First-principles data

| formula | space group | case | functional | remark | result |
|---|---|---|---|---|---|
| SnP | C2/m | - | HSE | - | calculated smallest direct gap 0.795 eV |
| zirconium vanadium carbide Zr<sub>4</sub>V<sub>2</sub>C<sub>3</sub> | #157 | constrained to the Nb<sub>4</sub>V<sub>2</sub>C<sub>3</sub> lattice | GGA-PBEsol | - | phonon resistivity ρ<sub>ph</sub> perpendicular to c at T = 300 K 58.95 μΩ·cm; 300 K lattice-scattering resistivity along c 64.54 μΩ·cm; dimensionless electron–phonon coupling λ<sub>el</sub>-ph 0.424; electron mean free path (EMFP) at 300 K 3.023 nm |
| TaV2W3 | Amm2 | on the lattice of TaNb2W3 | LDA | - | density of electronic states g(E) within roughly 0.2 eV on either side of the Fermi level 0.965 states/eV per atom |
| Ta4V3 | P6/mmm | - | GGA-PBEsol | - | mean atomic volume 15.8 Å³ per atom |
| Mo-Ti-Al compound MoTi<sub>2</sub>Al | #225 | - | GGA-PBEsol | without LO-TO splitting | top zone-centre optical mode 340 1/cm |
| Mg-Zr compound MgZr<sub>3</sub> | #59 | - | SevenNet-l3i5 (machine-learned potential) | without LO-TO splitting | top zone-centre optical mode 235 1/cm |
| AlAgGeO<sub>4</sub> | #82 | - | r²SCAN | doubtful | lattice thermal conductivity at 300 K, averaged over x, y and z 2.824 W m⁻¹ K⁻¹ |
| Ni-Au-Cu compound Ni<sub>2</sub>AuCu<sub>3</sub> | #123 | - | HISS | - | calculated electronic band gap 0.00 eV |
| Ba2GeSiN4 | I-4 | - | GGA-PBEsol | - | bulk elastic modulus 125 GPa |
| strontium indium arsenide SrInAs | #156 | - | PET-OMat-S (machine-learned potential) | - | bulk elastic modulus 35 GPa |
| TaCsOCl<sub>4</sub> | #5 | - | r²SCAN | - | b lattice parameter 3.960 Å; lattice parameter c 8.137 Å; density 4.123 g cm⁻³; mean NN distance 2.373 Å; β (conventional cell) 110.9 °; mean nearest-neighbour distance of Cl 2.390 Å |
| PtZnSi4N4 | P42/mcm | - | r²SCAN | - | lowest optical phonon frequency at Γ (imaginary shown as negative) -30.67 1/cm; average high-frequency dielectric constant 4.380; directionally averaged long-wavelength refractive index 2.093 |
| vanadium molybdenum oxide V<sub>2</sub>MoO<sub>8</sub> | #35 | +2% uniaxial strain parallel to [001] | GLLB-SC | - | calculated electronic band gap 2.54 eV |
| KBrF<sub>2</sub> | #194 | - | BLYP | - | calculated smallest direct gap 2.152 eV |
| Ag-Cu-Al compound AgCuAl<sub>2</sub> | #186 | - | HSE12s | - | density of electronic states g(E) within roughly 0.2 eV on either side of the Fermi level 0.238 states/eV per atom |
| La-Ag-Zn-In compound La<sub>2</sub>Ag<sub>4</sub>ZnIn<sub>3</sub> | #38 | shear strain of +6.75% between the [100] and [010] directions | GGA-PBEsol | - | density of electronic states g(E) within roughly 0.2 eV on either side of the Fermi level 0.655 states/eV per atom; energy relative to the unstrained structure 9.238 meV per atom; stress in shear 1.859 GPa |
| ReWS<sub>3</sub>Te | #156 | - | HSE06+D3(BJ) | - | mean atomic volume 17.8 Å³ per atom |
| HfAg5 | P4/mmm | +2% biaxial strain in the (001) plane, other dimensions held | r²SCAN | - | lowest optical phonon frequency at Γ (imaginary shown as negative) 50.21 1/cm |
| orthorhombic nickel monogermanide | - | (001) in-plane biaxial strain of -3% | MACE-MPA-0 (machine-learned potential) | - | lowest optical phonon frequency at Γ (imaginary shown as negative) 92.01 1/cm |
| Pd-Au-Ag-In compound PdAuAgIn | #119 | - | LDA | - | E<sub>form</sub> -0.28 eV/atom |
| Y-Co-Ga compound Y<sub>2</sub>CoGa<sub>3</sub> | #8 | - | PET-OMat-S (machine-learned potential) | - | bulk elastic modulus 79 GPa |
| ordered Ba<sub>0.5</sub>Sr<sub>0.5</sub>CuSF | #99 | - | r²SCAN | - | lowest optical phonon frequency at Γ (imaginary shown as negative) 57.50 1/cm; average high-frequency dielectric constant 5.008; directionally averaged long-wavelength refractive index 2.238; birefringence (n<sub>e</sub> − n<sub>o</sub>) -0.345 |
| Ni-Zn compound Ni<sub>7</sub>Zn | #225 | - | HSE | - | mean atomic volume 11.3 Å³ per atom |
| AlGa<sub>3</sub>N<sub>3</sub>As | #6 | - | r²SCAN | - | lowest optical phonon frequency at Γ (imaginary shown as negative) 68.05 1/cm |
| zinc lead oxide ZnPb<sub>3</sub>O<sub>4</sub> | #25 | - | HSE | - | CBM effective mass 0.62 m_e |
| zirconium nitride Zr<sub>2</sub>N | #141 | - | WC | doubtful: it includes the strain energy of another functional's geometry | E<sub>form</sub> -1.52 eV/atom |
| half-Heusler PtTiGe | - | (110) in-plane biaxial strain of -1.5% | WC | - | calculated smallest direct gap 1.723 eV |
| L12 Pd<sub>3</sub>Au | #221 | - | GGA-PBEsol | - | lowest optical phonon frequency at Γ (imaginary shown as negative) 129.4 1/cm |
| Ba-Ir-Ni-Zn compound BaIrNiZn | #160 | - | r²SCAN | - | density 8.626 g cm⁻³; mean NN distance 2.628 Å; unit cell dimension a 4.280 Å; lattice parameter c 16.52 Å; mean distance between the zinc site and the 6 closest atoms 2.527 Å |
| TiSn<sub>4</sub>S<sub>4</sub>Se<sub>6</sub> | #156 | pressure: 2 GPa | r²SCAN+D3(BJ) | - | mean atomic volume 22.9 Å³ per atom |
| calcium magnesium sulfide Ca<sub>2</sub>MgS<sub>3</sub> | #9 | - | MACE-MPA-0 (machine-learned potential) | - | bulk elastic modulus 43 GPa |
| PbSn4Te5 | R-3m | - | GGA-PBEsol | - | VRH shear modulus G 29.05 GPa; E<sub>VRH</sub> 72.13 GPa; C11 83.71 GPa; C12 19.25 GPa; C13 36.21 GPa; C33 67.68 GPa |